Simulation summary

According to r²SCAN+rVV10, the reaction Ga-O + H2S → Ga-SH + H-O of one molecule with one Ga-O bond in vitreous Ga2O3 (initial adsorbate-free structure, one representative bond, r = 1.85 Å, attacked atom Ga (neighbors O ×5), leaving atom O (neighbors Ga ×2, bond angle 126°)) (remark: a learned potential made the glass) has a Bader charge on the attacked Ga atom of 1.98 e and a Bader charge q(O) of the leaving atom of -1.27 e.

At the r²SCAN+rVV10 level, the reaction Ga-O + HCl → Ga-Cl + H-O of one molecule with one Ga-O bond in vitreous InGaZnO4 (1.87 Å Ga–O bond, the one site taken for a low TS, attacked Ga neighbours 5 O, leaving O neighbours 2 Ga and 1 Zn, 115° and 123° to the bond, FS) (remark: a learned potential made the glass; other bonds change too; the molecule falls apart with no barrier; the attacked bond doesn't fully break) shows a Bader charge on the attacked Ga atom of 1.95 e, a Bader charge q(O) of the leaving atom of -1.32 e, a partial charge (Bader) on the molecule's Cl of -0.67 e and a Bader charge of the transferred hydrogen of 0.64 e.